Calculations on an amorphous SiO$_2$/HfO$_2$ stack with an oxide layer whose cations are 75% silver and 25% actinium with r2SCAN (remark: a learned potential made the glass) yield a ΔV$_T$ of -0.914 V, an increase in stack thickness of 2.23 Å and a per-cation energy referenced to the corresponding crystalline oxide of -0.160 eV.

With r2SCAN+rVV10 with HSE06 band edges, we obtain for L-Mg$_2$NF(101) grown on chalcopyrite MgGeAs$_2$(110), coincidence cell 2 a VBO (Mg$_2$NF relative to MgGeAs$_2$) of -1.81 eV and a CBO (Mg$_2$NF relative to MgGeAs$_2$) of 0.353 eV.

With r2SCAN+rVV10 with HSE06 band edges, we obtain for Fm-3m Pd(111) on P-3m1 MgO2H2(0001) (remark: this method failed a lab check: a barrier's change between two metals on one substrate) a Schottky barrier Φ$_n$ of 5.11 eV and a Schottky barrier Φ$_p$ of 1.43 eV.

With r2SCAN+rVV10 with HSE06 band edges, we obtain for P63/mmc Be(0001) on P4/nmm SnO(001) (remark: this method failed a lab check: a barrier's change between two metals on one substrate) a Schottky barrier Φ$_n$ of -0.309 eV and a Schottky barrier Φ$_p$ of 0.552 eV.

With r2SCAN+rVV10, we obtain for the monoclinic Cu$_6$Sn$_5$(001)/body-centered cubic Nb(110) interface a W$_{sep}$ of 3.02 J/m2, a smallest cross-interface atomic separation of 2.54 Å and a ΔΦ (Cu$_6$Sn$_5$ relative to Nb) of -0.248 eV.

Calculations on the lutetium germanide Lu$_5$Ge$_3$ (P6$_3$/mcm) with r2SCAN yield a volume of 22.8 Å³/atom.

Calculations on zinc orthosilicate (Pbca) with r2SCAN yield a magnetic moment per atom of 0.00 μB/atom.

Calculations on the double perovskite Ca$_3$WO$_6$(010)/cubic ErNiSb(110) interface with r2SCAN+rVV10 yield a W$_{sep}$ of 1.38 J/m2, a smallest cross-interface atomic separation of 2.13 Å and an interface dipole of -0.495 eV.

Calculations on Cmc21 Si2N2O(110) on P21/c TaON(100) with r2SCAN+rVV10 yield a W$_{sep}$ of 2.66 J/m2, a smallest cross-interface atomic separation of 1.65 Å and an interface dipole of -0.129 eV.

Calculations on In2Se3-down/MgPSe$_3$ bilayer with HSE06 with r2SCAN's spin-orbit shift yield a calculated band gap of MgPSe$_3$ of 3.04 eV and a calculated band gap of In$_2$Se$_3$-down of 1.50 eV.

Calculations on the 3C-Ag(100)/half-Heusler YNiSb(100) interface with r2SCAN+rVV10 yield a smallest cross-interface atomic separation of 2.56 Å and an interface dipole of 0.664 eV.

Calculations on the face-centered cubic Rh(111)/rhombohedral MnTiO$_3$(0001) interface with r2SCAN+rVV10 (remark: this method failed a lab check: work of separation) yield a W$_{sep}$ of 1.46 J/m2.